With r2SCAN, we obtain for pseudowollastonite-type SrSiO3 (-1.5% biaxial strain in the (010) plane, other dimensions held) (remark: doubtful) a hole effective mass (harmonic mean over directions) of 4.350 mₑ.
With GLLB-SC, we obtain for Ga2Si2O7 [C2/m, no. 12] (-1.2% uniaxial strain along [001]) (remark: doubtful: the differences between the cells may be largely numerical noise or rounding) a hole effective mass (harmonic mean over directions) of 1.708 mₑ.
With rev-vdW-DF2, we obtain for In7GaSe4S4 [P3m1, no. 156] (at 2 GPa) a hole effective mass (harmonic mean over directions) of 0.166 mₑ.
With r2SCAN, we obtain for Pb5Ge3O8 [Cm, no. 8] (remark: doubtful) a hole effective mass (harmonic mean over directions) of 1.601 mₑ.